crystal & symmetry & case & theory & remark & result \\
\hline
SiO2 on Si(001) under 1.5% biaxial compression & - & added O atom (bonded to 2 Si at 1.61 to 1.62 Å with an angle of 157°; 4.1 Å into the amorphous SiO2 from the interface) at interstitial O (charge -1; spin moment 1 μB; 4.1 Å into the amorphous SiO2 from the interface) in a stack & HSE06 & one small model of the interface; includes a wider rearrangement of the stack; atoms move off their sites; a lower structure may be missing & IAO-derived net atomic charge q(O) in the ground state -0.93 e \\
BBr$_{3}$ + PH$_{3}$ → BBr$_{2}$PH$_{2}$ + HBr (gas-phase protonolysis) & - & - & transition-state theory with Eckart tunneling on PBE0-D3(BJ)//ωB97X-D3(BJ) & the same calculation in ωB97M-V missed its lab check on rates & base-10 logarithm of the limiting high-pressure rate constant k$_{∞}$ in cm³ molecule⁻¹ s⁻¹ at 100 °C -24.6; base-10 logarithm of the limiting high-pressure rate constant k$_{∞}$ in cm³ molecule⁻¹ s⁻¹ at 200 °C -22.2; base-10 logarithm of the limiting high-pressure rate constant k$_{∞}$ in cm³ molecule⁻¹ s⁻¹ at 300 °C -20.5; base-10 logarithm of the limiting high-pressure rate constant k$_{∞}$ in cm³ molecule⁻¹ s⁻¹ at 400 °C -19.3 \\
polar o-phase (Pca21) Hf$_{0.5}$Zr$_{0.5}$O$_{2}$ (001) layer between two grounded Si-terminated CoSi$_{2}$ (001) contacts & - & 8 cation planes thick, ordered alloy, fluorite-type CoSi2 strained to fit the film, abrupt single-domain model, polarization counted from cubic fluorite, with 1/2 O added and 1/2 H added for each outermost cation at its top interface, polarized away from the top interface & TASK on r²SCAN+rVV10 geometries & not checked against measurements; the electrode is strained by up to 5.1%; an electrode reconstructed & E$_{z}$ in the film (+z along the out-of-plane polarization) -5.3 MV/cm \\
OH-terminated amorphous SiO$_{2}$ (4.1 OH nm⁻²) & - & band of the Si-O stretch of OH bonded to Si (mixed with the motion of the slab's own bonds; the lower in wavenumber of 2 such; 4 modes per cell) at the reacting site before the step O-H* + SiMe3(OEt) → O-SiMe2(OEt)* + CH4, 1.5 nm² surface cell & rev-vdW-DF2 & not checked against measurements; one small patch, and a learned potential made the glass & surface-normal component of the infrared intensity per cell 250 km/mol \\
reaction NiCp(NO)* → Ni(cyclo[CCHCHCHCH])(NO)* + H* on Ni/Si-terminated NiSi(010) (axes b < a < c) & - & - & harmonic transition-state theory on optB88-vdW//rev-vdW-DF2 & the same calculation in rev-vdW-DF2 missed its lab check on barriers; an adsorbate's ring lies on the surface, and has nearly left its metal & log10 of the reverse reaction rate per site in s⁻¹ at unit coverages and 300 °C 0.1 \\
Cl/Ge(001)-(2×1) (fully covered apart from the reacting sites) & - & band of the antisymmetric Si-H stretch of SiH3 bonded to Ge (2 modes per cell) at the reacting site after the step SiH4(g) → SiH3* + H* (at the two atoms of one dimer (bare Ge and bare Ge)), 2.6 nm² surface cell & r²SCAN+rVV10 & the product may have lower forms & mean length of the bonds involved in the stretch 1.478 Å; longitudinal Cartesian force constant between the bonded atoms 17.4 eV/Å² \\
the gas-phase ligand exchange Sc(Me-amd)Cp2 + SiH3N(CH3)2 → Sc(N(CH3)2)Cp2 + SiH3N(C(CH3)(NCH3))(CH3) & - & Me-amd: N,N'-dimethylacetamidinate & ωB97X-D3(BJ) & - & d(Sc–N) of the new bond in the first product 2.03 Å; MBO(Sc–N) for the new bond in the first product 0.92; Sc Hirshfeld charge (first product) 0.46 e; length of the newly formed Si–N bond in the second product 1.76 Å; Mayer bond order of the second product's new silicon–nitrogen bond 1.14; Hirshfeld charge at the Si center of the second product 0.32 e \\
the reaction BH2N(C(CH3)(NCH3))(CH3)* → BHN(C(CH3)(NCH3))(CH3)* + H* on Ru(10-11) & - & - & r²SCAN+rVV10//rev-vdW-DF2 & the same calculation in rev-vdW-DF2 missed its lab check; a lower, chelated state may have been missed & activation barrier relative to the adsorbed reactant 0.16 eV \\
AlH(CH$_{2}$CHCH$_{2}$) on the Al-terminated (10$\bar{1}$1) surface of Ni$_{2}$Al$_{3}$ & - & - & r²SCAN+rVV10//rev-vdW-DF2 & the same calculation in rev-vdW-DF2 missed its lab check & formation energy relative to Al(s), CH$_{4}$(g) and H$_{2}$(g) 1.88 eV \\
amorphous 4:1:1 indium-gallium-zinc oxide & - & H atom (neighbours In at 1.84 Å (which has 4 O), In at 1.93 Å (5 O); nearest O at 2.61 and 2.64 Å; H at 2.09 Å) at an O vacancy holding two H (charge 0; as two H on metals; the missing O was bonded to 3 In and 1 Zn; nearest metals In at 2.2 Å, Zn at 2.2 Å, In at 2.3 Å, In at 2.5 Å and Ga at 3.2 Å) & LAK on r²SCAN geometries & such values missed their lab check, which had only other elements; a learned potential made the glass & electric quadrupole coupling constant C_Q of the ²H nucleus 0.049 MHz; asymmetry parameter of the nuclear quadrupole interaction 0.48 \\
zincblende GaAs & - & point defect Au$_{\mathrm{Ga}}$, charge 0, spin 1, about C3v symmetry, nucleus: As with 4 Ga at 2.45 to 2.47 Å, 6.19 Å from the atom with the most spin, mean of 6 alike & HSE06 & the ground state is unsure; sensitive to the k-mesh & N↑ − N↓ in the atom's Voronoi cell 0.042 electrons; local s-channel spin population (PAW-sphere projection) 0.001 electrons; spin-up minus spin-down p occupation in the atom's PAW sphere 0.025 electrons \\
restructured clean m-ZrO$_{2}$(001) after substituting 2 Br for each of 0.9 O atoms per nm² & - & 1.07 nm² supercell & r²SCAN+rVV10 & - & number of broken back bonds per cell 0 \\
reaction H$_{2}$O$_{2}$ + Si(OH)$_{3}$(OAs(OH)$_{2}$) → Si(OH)$_{3}$(OOH) + As(OH)$_{3}$ in aqueous solution & - & un-ionized molecules at 1 M in pure water, without explicit solvation & PBE0-D3(BJ)/SMD//B3LYP-D4 & checked against only a few measurements & Gibbs free energy of reaction at 25 °C 17.2 kJ/mol \\
alpha-Al2O3 & R-3c & Si on Al's site next to Y on Al's site, charge +1, atom: O with 1 Si at 1.86 Å, 2 Al at 1.86 to 1.93 Å and 1 Y at 2.34 Å, 1.9 Å from the defect & HSE06 ΔSCF on r²SCAN geometries & such values missed their lab check & O 1s core-level shift (CLS) referenced to the ideal bulk crystal 0.49 eV \\
monoclinic HfO2(001) on amorphous SiO2 & - & O atom (bonded to 2 Si at 1.63 Å with an angle of 135°; 4.0 Å from the defect's centre; 4.5 Å into the amorphous SiO2 from the other interface) at interstitial H (charge +1; 6.7 Å into the amorphous SiO2 from the interface) in a stack & HSE06 ΔSCF & atoms' shifts narrowly missed their lab check; one small model of the interface; includes this model's interface dipole & O 1s core-level shift (CLS) referenced to the mean binding energy within the m-HfO$_{2}$ in the absence of the defect 2.73 eV \\
scission of surface-bound RuCl(CO)$_{2}$ into surface-bound RuCl(CO) and CO on the Al/Ru termination of RuAl(110) & - & - & optB88-vdW//rev-vdW-DF2 & the same calculation in rev-vdW-DF2 missed its lab check & activation barrier relative to the adsorbed reactant 0.15 eV \\